Simulation summary

compound	symmetry	system	method	remark	result
tetragonal Ni3Ta	-	(001)-plane biaxial strain: -3.6%, cell clamped out of plane	DFT-r2SCAN	-	N(E) within ~0.2 eV of EF 0.341 states/eV per atom; average Fermi velocity 4.751 10⁵ m/s; E_strained − E_unstrained 59.67 meV atom⁻¹; half-trace of the in-plane stress tensor (compression negative) -24.17 GPa
Cu2NiRh	No. 25	-	PBEsol+SOC	-	N(E) within ~0.2 eV of EF 1.205 states/eV per atom; largest local magnetic moment (spin contribution) 0.437 Bohr magnetons; maximum magnitude of the site-projected orbital moment 0.030 Bohr magnetons
D022 Pd3Nb	No. 139	shear strain of +1.8% between the [110] and [001] directions	vdW-DF3-opt1	-	N(E) within ~0.2 eV of EF 0.483 states/eV per atom; average Fermi velocity 4.518 10⁵ m/s; E_strained − E_unstrained 1.798 meV atom⁻¹; shear stress 2.120 GPa
In2Au3Sc2	No. 166	fixed Sc2Rh3In2 cell	N12	-	N(E) within ~0.2 eV of EF 0.572 states/eV per atom
Ti2NbZrN4	No. 25	fixed ZrNbW2N4 cell	DFT-PBEsol	-	N(E) within ~0.2 eV of EF 0.505 states/eV per atom
ZnAu3W2	No. 123	-	HISS	-	N(E) within ~0.2 eV of EF 0.475 states/eV per atom
PtCu3	No. 166	-	vdW-DF-C09	-	N(E) within ~0.2 eV of EF 0.404 states/eV per atom; average Fermi velocity 7.009 10⁵ m/s
antiperovskite PtCr3N	-	-	DFT-r2SCAN	not the ground state; doubtful	N(E) within ~0.2 eV of EF 1.379 states/eV per atom
ZnSr2	No. 140	-	DFT-PBEsol	-	N(E) within ~0.2 eV of EF 1.047 states/eV per atom; GH 8.63 GPa; E_VRH 22.67 GPa; elastic stiffness constant C11 33.52 GPa; elastic stiffness constant C12 15.42 GPa; elastic stiffness constant C13 12.34 GPa
Lu2N	R-3m	-	r²SCAN+D3(BJ)	-	N(E) within ~0.2 eV of EF 0.691 states/eV per atom; GH 45.83 GPa; E_VRH 119.4 GPa; elastic stiffness constant C11 216.3 GPa; elastic stiffness constant C12 61.06 GPa; elastic stiffness constant C13 37.80 GPa
ZnZrHf	No. 194	-	DFT-PBEsol	-	N(E) within ~0.2 eV of EF 1.260 states/eV per atom; GH 42.45 GPa; E_VRH 113.0 GPa; elastic stiffness constant C11 168.7 GPa; elastic stiffness constant C12 109.9 GPa; elastic stiffness constant C13 66.48 GPa
As2Al2N3P	No. 25	-	WC	-	N(E) within ~0.2 eV of EF 0.046 states/eV per atom